Simulation summary

Task: estimate the r2SCAN result for SrYMg2 in P4/mmm.
Answer: reflectance (450 nm) 52 %, reflectance (550 nm) 45 %, reflectance (633 nm) 51 % and reflectance (650 nm) 53 %

Q: What does r2SCAN give for ZrPt2Cu in P4/mmm?
A: The reflectance (450 nm) is 50 %, the reflectance (550 nm) is 55 %, the reflectance (633 nm) is 51 % and the reflectance (650 nm) is 50 %.

Q: What does r2SCAN give for BiMg2O4 in C2/m?
A: The reflectance (450 nm) is 15 %, the reflectance (550 nm) is 16 %, the reflectance (633 nm) is 12 % and the reflectance (650 nm) is 11 %.

Q: What does r2SCAN give for TmNi4P2 in P4_2/mnm?
A: The reflectance (450 nm) is 41 %, the reflectance (550 nm) is 48 %, the reflectance (633 nm) is 53 % and the reflectance (650 nm) is 54 %.

Task: estimate the r2SCAN result for CaLaAgGe in F-43m.
Answer: reflectance (450 nm) 64 %, reflectance (550 nm) 53 %, reflectance (633 nm) 44 % and reflectance (650 nm) 44 %

Q: What does r2SCAN give for ScZrNi in Pnma?
A: The reflectance (450 nm) is 47 %, the reflectance (550 nm) is 47 %, the reflectance (633 nm) is 49 % and the reflectance (650 nm) is 50 %.

Q: What does r2SCAN give for CeRh2 in Fd-3m?
A: The reflectance (450 nm) is 58 %, the reflectance (550 nm) is 61 %, the reflectance (633 nm) is 64 % and the reflectance (650 nm) is 64 %.

Task: estimate the r2SCAN result for Ti4GaSiC2 in P-6m2.
Answer: reflectance (450 nm) 45 %, reflectance (550 nm) 48 %, reflectance (633 nm) 51 % and reflectance (650 nm) 52 %

Task: estimate the r2SCAN result for ZrNi2Ir in P4/mmm.
Answer: reflectance (450 nm) 66 %, reflectance (550 nm) 62 %, reflectance (633 nm) 59 % and reflectance (650 nm) 59 %

Task: estimate the r2SCAN result for Pt4Ag in R-3m.
Answer: reflectance (450 nm) 66 %, reflectance (550 nm) 71 %, reflectance (633 nm) 74 % and reflectance (650 nm) 75 %

Q: What does r2SCAN give for ordered CaIr2Ge1.5Si0.5 in P-4m2?
A: The reflectance (450 nm) is 49 %, the reflectance (550 nm) is 52 %, the reflectance (633 nm) is 56 % and the reflectance (650 nm) is 57 %.

Q: What does r2SCAN give for CaSc2Pd4Ga in R-3m?
A: The reflectance (450 nm) is 37 %, the reflectance (550 nm) is 43 %, the reflectance (633 nm) is 46 % and the reflectance (650 nm) is 49 %.

Q: What does r2SCAN give for NiInSn3 in C2/m?
A: The reflectance (450 nm) is 72 %, the reflectance (550 nm) is 73 %, the reflectance (633 nm) is 73 % and the reflectance (650 nm) is 74 %.

Task: estimate the r2SCAN result for CaPd3Si2 in P6/mmm.
Answer: reflectance (450 nm) 44 %, reflectance (550 nm) 49 %, reflectance (633 nm) 55 % and reflectance (650 nm) 56 %

Task: estimate the r2SCAN result for TaRuCu2 in I4/mmm.
Answer: reflectance (450 nm) 60 %, reflectance (550 nm) 57 %, reflectance (633 nm) 54 % and reflectance (650 nm) 54 %

Task: estimate the r2SCAN result for MgVPd2 in P4/mmm.
Answer: reflectance (450 nm) 58 %, reflectance (550 nm) 62 %, reflectance (633 nm) 64 % and reflectance (650 nm) 65 %